Mo(110) with 3.6 F per nm² on its terrace, etch step *MoF + *F → MoF2(g) (the Mo is an adatom, and takes F from the terrace), 1.12 nm² cell / r2SCAN+rVV10 (remark: not checked against measurements; a higher saddle may lie on the way; the open-shell product is less sure) / overall energy barrier, desorption included (largest energy rise from any state to any later state): 5.09 eV
low-cristobalite SiO2(101) carrying 4.9 single silanol (≡Si–OH) sites per nm², etch step (*O)3ZrF + HF(g) + H2O(g) → (*O)2ZrF2···*OH + H2O(g) (HF adding across the Zr-O back bond, with H2O as the proton's relay; Zr in place of the reacting Si atom), A_cell = 1.63 nm² / HSE06-D3(BJ)//r2SCAN+rVV10 with a CCSD(T) cluster correction (remark: r2SCAN+rVV10 missed its lab check on barriers; a better way to the gas may need less; a lower path may exist; no saddle was found) / overall activation energy (maximum energy rise from any state to any later state, desorption included): 0.77 eV
fluorinated monoclinic HfO2(-111), with 18.3 F per nm², ligand transfer F* + Si(CH3)4 → CH3* + SiF(CH3)3, which hands CH3 to a top Hf atom (originally bonded to 5 F and 3 O), 1.31 nm² cell / RPBE//r2SCAN+rVV10 (remark: r2SCAN+rVV10 missed its lab check on barriers; a higher saddle may lie on the way; other bonds change too; the product has a lower form; the starting site has a lower form; the surface is metastable, as it has a lower form) / overall energy barrier, desorption included (largest energy rise from any state to any later state): 2.92 eV
Ru(0001) whose terrace holds 1.0 F atoms per nm², etch step *RuF3 + *F → RuF4(g) (the Ru is an adatom, and takes F from the terrace), 1.01 nm² slab cell / RPBE//r2SCAN+rVV10 (remark: not checked against measurements; a higher saddle may lie on the way; the open-shell product is less sure) / overall energy barrier, desorption included (largest energy rise from any state to any later state): 2.93 eV
Ir(111) whose terrace holds 1.0 F atoms per nm², etch step *IrF + *F → IrF2(g) (the Ir is an adatom, and takes F from the terrace), 1.02 nm² slab cell / RPBE//r2SCAN+rVV10 (remark: not checked against measurements; the open-shell product is less sure) / overall energy barrier, desorption included (largest energy rise from any state to any later state): 3.22 eV